{"compound": "HfO2", "space_group": "Pca21", "system": "Al on Hf's site next to interstitial H, charge 0, C1 symmetry, local vibrational mode: the 2nd highest of 2, a bend or wag of H across its bond to O", "method": "r²SCAN", "harmonic frequency [cm⁻¹]": 1105, "harmonic frequency with the defect's H replaced by D [cm⁻¹]": 813, "ω_harm (¹⁶O→¹⁸O, one O at 0.98 Å from defect H) [cm⁻¹]": 1103}